DFT results

formula	symmetry	case	method	remark	density of states within about 0.4 eV of the Fermi level [states/eV per atom]
gamma-trititanium pentaoxide	C2/c, No. 15	S(O) (site 1 of 3), 1 in every 20 substituted	HSE12	doubtful: the average over energy may be far from the value at the Fermi level itself, and can even change the other way	0.173